{"formula": "monoclinic Ca2RhNbO6(0 0 1) slab", "sg": "No. 14", "case": "outermost layer Ca2O2, subsurface 2 O, from the bulk band edges", "xc": "r2SCAN", "electron affinity [eV]": 2.0}
{"formula": "cubic In3SeS3(2 1 1) slab", "sg": "No. 217", "case": "outermost layer In2S2, subsurface In3SeS3", "xc": "r2SCAN", "work function [eV]": 4.3}